First-principles data

1. Ge2OF2 (space group C2/m): rev-vdW-DF2 calculated smallest direct gap 3.416 eV
2. KNi2PBr (space group I4mm), at 3 GPa: GGA-PBE density of states within about 0.2 eV of the Fermi level 0.685 states/eV per atom
3. NiFe (space group R-3m), +0.5% biaxial strain in the (0001) plane: EAM (force field) energy relative to the unstrained cell 0.630 meV/atom, mean in-plane stress, positive in tension 1.871 GPa
4. CsK2ScV2O8 (space group P-3m1), -3% [11-20] uniaxial strain: HSE calculated band gap 4.59 eV
5. ZrTiO4 (space group Cmmm), (001) in-plane biaxial strain of -1%: GGA-PBE longest distance from Ti to its first shell of neighbours 2.012 Å, strain normal to the (001) plane 0.684 %
6. TiVGe4 (space group F222): revPBE volume 16.1 Å³ per atom
7. In2GaAlO6 (space group R3): GGA-PBEsol volume 10.9 Å³ per atom
8. Mg3NH3 (space group Pm-3m): GGA-PBEsol volume 10.5 Å³ per atom
9. CsCl-type YCu: GGA-PBE volume 20.9 Å³ per atom
10. IrMnS4 (space group P21/c): SCAN calculated band gap 0.00 eV
11. Li2HgSiTe4 (space group I-42m): r²SCAN mean electron mass 0.15 electron masses
12. Co2PtNi (space group Cmmm): r2SCAN+rVV10 net moment 1.24 μB per atom